Calculated properties

* SiO2 (amorphous, free surface OH: 1.4 nm⁻²), etch step (*O)3SiF + H2O(g) → (*O)2SiF(OH) + *OH (H2O breaking the Si-O back bond), Si site with initial bond lengths Si-F 1.58 Å and Si-O 1.62, 1.64, 1.66 Å, breaking the 1.66 Å bond, 1.45 nm² cell: r2SCAN+rVV10 (remark: one patch of a glass that a learned potential made; one site of one small amorphous model; the surface is metastable, as it has a lower form) bond length d_Si–O in the product for the bond formed in the reaction 1.63 Å, bond length d_O–H in the product for the bond formed in the reaction 0.97 Å